Calculations on an ordered monolayer of the phosphonic acid C6H7O3P (R-PO(OH)2 → RPO3H* + ½ H2, R = phenyl) on bare Cu(111) (3.64 molecules per nm², 1 per cell) with optB88-vdW on rev-vdW-DF2 geometries (remark: this kind of calculation missed its lab check; such changes were mostly too negative; noisy by about 0.05 eV) yield a Φ_coated − Φ_uncoated of -1.25 eV.